First-principles data

crystal & space group & theory & mean bond length between the Zr site and its 6 nearest neighbours [Å] \\
\hline
ZrSSe & P21/m & PBE+D3(BJ) & 2.618 \\